{"formula": "rhombohedral molybdenum disulfide", "case": "B substitutional on Mo", "xc": "DD-RSH-CAM", "distance between B and its nearest neighbor S in the 0 charge state [angstrom]": 1.90, "off-center distance of the B dopant, charge state 0 [angstrom]": 0.97, "distance between B and its nearest neighbor S in the -1 charge state [angstrom]": 1.90, "off-center distance of the B dopant, charge state -1 [angstrom]": 0.93}